Compound; Space group; System; Method; Result
beta-UCdO4 (0 1 0) surface; -; film 3.5 angstroms in thickness; HSE; "mean distance to the nearest neighbour 2.101 Å; distance between the film's outermost nuclei 2.412 Å; shortest distance between two atoms 2.030 Å"
intermetallic Nb4W3; -; (0001)-oriented slab, ~13 Å thick ({111} of the parent cubic lattice), outermost W replaced by V; GGA-PBEsol; "mean distance to the nearest neighbour 2.653 Å; height between the outermost atoms 11.30 Å; distance from a replaced site to the nearest atom of the rest of the film 2.440 Å"
B2 ScAg (1 1 0) surface; Pm-3m; film 7.2 angstroms in thickness; r²SCAN; "mean distance to the nearest neighbour 2.885 Å; distance between the film's outermost nuclei 4.794 Å; shortest distance between two atoms 2.826 Å"
HfSi2C3 (1 0 0) surface; Imm2; film 4.8 angstroms in thickness; HSE; "mean distance to the nearest neighbour 1.882 Å; distance between the film's outermost nuclei 3.564 Å; shortest distance between two atoms 1.803 Å"
intermetallic Ti3AuAl2 (0 1 0) surface; Cmmm; film 5.9 angstroms in thickness; r²SCAN; "mean distance to the nearest neighbour 2.744 Å; distance between the film's outermost nuclei 3.876 Å; shortest distance between two atoms 2.734 Å"
intermetallic WRu6Al5 (0 1 0) surface; Cmmm; film 19.0 angstroms in thickness; r²SCAN; "mean distance to the nearest neighbour 2.576 Å; distance between the film's outermost nuclei 16.97 Å; shortest distance between two atoms 2.539 Å"
ThZrTiO6; Cm; (010) surface, 5.8 Å film; HSE; "mean distance to the nearest neighbour 1.941 Å; distance between the film's outermost nuclei 5.018 Å; shortest distance between two atoms 1.669 Å"
intermetallic Sc3AuAl2; -; (110)-oriented slab, ≈10 Å thick, Al → In substitution at the outermost Al sites; GGA-PBEsol; "mean distance to the nearest neighbour 2.862 Å; height between the outermost atoms 8.235 Å; distance from a replaced site to the nearest atom of the rest of the film 2.955 Å"
Sc4C2F; R-3m; (11-20) surface, 8.2 Å film; GGA-PBEsol; "mean distance to the nearest neighbour 2.172 Å; distance between the film's outermost nuclei 6.738 Å; shortest distance between two atoms 2.117 Å"
potassium gold silver oxide K2AuAgO4; Amm2; (0 1 0) surface plane, film 8.6 angstroms in thickness; HSE; "mean distance to the nearest neighbour 2.140 Å; distance between the film's outermost nuclei 6.487 Å; shortest distance between two atoms 1.975 Å"
intermetallic Li3NdBi2 (11-20) surface; P-3m1; film 4.7 angstroms in thickness; GGA-PBEsol; "mean distance to the nearest neighbour 2.866 Å; distance between the film's outermost nuclei 2.982 Å; shortest distance between two atoms 2.786 Å"
SiSb2Te4; R-3m; free-standing 2D crystal, layer number N = 1; r2SCAN+rVV10; "mean distance to the nearest neighbour 2.952 Å; height between the outermost atoms 10.77 Å; lattice constant a 4.208 Å"
MnN (manganese mononitride); I4/m; (1 1 0) surface plane, film 15.8 angstroms in thickness; GGA-PBEsol; "mean distance to the nearest neighbour 1.782 Å; distance between the film's outermost nuclei 14.03 Å; shortest distance between two atoms 1.741 Å"
silver copper sulfide Ag4CuS2; R-3m; (0001) surface plane, film 21.3 angstroms in thickness; r²SCAN; "mean distance to the nearest neighbour 2.488 Å; distance between the film's outermost nuclei 19.08 Å; shortest distance between two atoms 2.226 Å"
scandium zirconium oxide Sc2Zr2O7; C2/m; (0 1 0) surface plane, film 13.3 angstroms in thickness; HSE; "mean distance to the nearest neighbour 1.978 Å; distance between the film's outermost nuclei 12.49 Å; shortest distance between two atoms 1.922 Å"
NaAuO2 (sodium aurate); Cmcm; (1 0 0) surface plane, film 7.2 angstroms in thickness; HSE; "mean distance to the nearest neighbour 2.068 Å; distance between the film's outermost nuclei 5.377 Å; shortest distance between two atoms 1.983 Å"